Simulation summary

GeVMoO6 (Pc, no. 7) by r²SCAN+U -> bulk modulus 243 GPa
Y6Sb2TeSe3 (C2/m) by r²SCAN+rVV10 -> bulk modulus 75 GPa
Mg3Cu2Zn (P4/mmm, no. 123) by r2SCAN -> bulk modulus 70 GPa
NH4Zn(HPO4)(H2PO4) (P21/c, no. 14) by r²SCAN+rVV10 -> bulk modulus 31 GPa
Sc3TlB (Pm-3m, no. 221) by r2SCAN -> bulk modulus 82 GPa
Zr6PdAs2 (P-62m, no. 189) by r2SCAN -> bulk modulus 130 GPa
BaY2GeN4 (Cmcm, no. 63) by r2SCAN -> bulk modulus 134 GPa
Mg2Ga2Al (P4/mbm, no. 127) by r2SCAN -> bulk modulus 61 GPa